Simulation summary

When beta-TaNO (P21/c) is calculated with DSH, the calculated largest Eg near the Fermi energy is 3.406 eV and the calculated gap between the highest occupied and lowest unoccupied levels is 3.406 eV. Experimentally, TaNO (P21/c) has a band gap of 2.5 eV (approximate value).
We ran r2SCAN meta-GGA on Vac_Ba^× in tetragonal BaCuBiAs (P4/nmm) (simulation box of 32 atoms) and found that its mean outward relaxation of the nearest neighbours around the defect is -0.041 Å and its max. displacement of host atoms is 0.160 Å.
When Vac_Hf^× in orthorhombic ordered Hf0.25Zr0.75Co (Pmmm) (simulation box of 32 atoms) is calculated with HSE06 hybrid DFT, the DOS within ~0.4 eV of EF is 0.676 states/eV per atom.
When Bi substituting for Pb (site 1 of 6) in Pb6SSe3Te2 (Pmm2) (1 in 24) is calculated with r2SCAN meta-GGA (remark: doubtful), the substitution energy is 0.97 eV.
When tetragonal AgZnAsO4 (I-4) is calculated with MACE-MPA-0+D3(BJ) (machine-learned potential), the lowest Γ-point phonon frequency excluding acoustic modes (imaginary reported as negative) is 56.28 cm-1.
When Vac_Ga^× (site 2 of 2) in orthorhombic ordered In0.4Ga0.6N (Imm2) (30-atom simulation cell, with respect to the elemental phases) is calculated with PET-OMat-S (machine-learned potential), the defect formation energy is 7.27 eV.
We ran HSE06 hybrid DFT on a (110) film of Ti3Te4 (about 7 Å thick, with S for the outermost Te) (remark: doubtful) and found that its calculated E_gap is 0.56 eV.
When tetragonal BaSrFe4Se8 (P4/m) is calculated with DFT (PBEsol) (remark: not the ground state), the formation enthalpy is -0.70 eV per atom.